When O_i near the a-Al2O3/a-InGa3Zn2O8 interface (0.9 Å into the amorphous InGa3Zn2O8 from interface 2, bonded to 1 Al + 1 Ga + 1 O at charge +2, bonded to 1 Ga + 1 In + 1 Zn at charge -2) is calculated with HISS (remark: one site in one model; a metastable level in HSE06; the same calculation in HSE06 missed its lab check), the Fermi level above the amorphous InGa3Zn2O8 VBM at which charge states +2 and +1 have equal formation energy is 1.49 eV and the Fermi level above the amorphous InGa3Zn2O8 VBM at which charge states +1 and 0 have equal formation energy is 1.06 eV.